formula; case; functional; ⟨d(S–Ni)⟩ for bonds to the surface [Å]; ⟨d(S–Al)⟩ for bonds to the surface [Å]; mean qB of the largest adsorbed fragment of each molecule [e]; dipole moment change per cell with respect to the uninhibited surface (positive end outward = positive) [e Å]
bare (110) face of NiAl; inhibitor layer of butanethiol (bound by BuSH → C4H9S* + ½ H2), surface cell area 0.92 nm², 1.1 molecules nm⁻²; r2SCAN+rVV10; 2.21; 2.45; -0.81; 0.52